Calculated properties

Calculations on RuSn2 in I4/mcm with r2SCAN yield a resistivity times mean free path, ρλ (along c) of 13.59 10⁻¹⁶ Ω m².
With PBEsol, we obtain for TiHf2CN in R3m a resistivity times mean free path, ρλ (along c) of 14.55 10⁻¹⁶ Ω m².
Calculations on AlRh3Sr2 in R-3m with r2SCAN yield a resistivity times mean free path, ρλ (along c) of 17.84 10⁻¹⁶ Ω m².
Calculations on AlInZrHf in P4mm (lattice parameters set to HfTiInAl values) with PBEsol (remark: doubtful) yield a resistivity times mean free path, ρλ (along c) of 28.92 10⁻¹⁶ Ω m².
Calculations on AgMgSr4 in P4/mmm (lattice parameters set to Ca4MgAg values) with r2SCAN yield a resistivity times mean free path, ρλ (along c) of 19.18 10⁻¹⁶ Ω m².
Calculations on MgScGa2 in P4/mmm with r2SCAN yield a resistivity times mean free path, ρλ (along c) of 13.61 10⁻¹⁶ Ω m².
With r2SCAN, we obtain for In2ZnLaAl in I-4m2 (lattice parameters set to MgLaZnIn2 values) a resistivity times mean free path, ρλ (along c) of 21.99 10⁻¹⁶ Ω m².
With PBEsol, we obtain for GaHf2As3 in P-4m2 (remark: doubtful) a resistivity times mean free path, ρλ (along c) of 52.97 10⁻¹⁶ Ω m².
Calculations on nickel monoaluminide in P3m1 with PBEsol yield a resistivity times mean free path, ρλ (along c) of 15.32 10⁻¹⁶ Ω m².
Calculations on BaPt2Cu2 in I4/mmm with r2SCAN yield a resistivity times mean free path, ρλ (along c) of 10.54 10⁻¹⁶ Ω m².
With r2SCAN, we obtain for InZn2LaMg in I-4m2 a resistivity times mean free path, ρλ (along c) of 15.25 10⁻¹⁶ Ω m².
Calculations on AuBaSi in P63/mmc with r2SCAN yield a resistivity times mean free path, ρλ (along c) of 64.04 10⁻¹⁶ Ω m².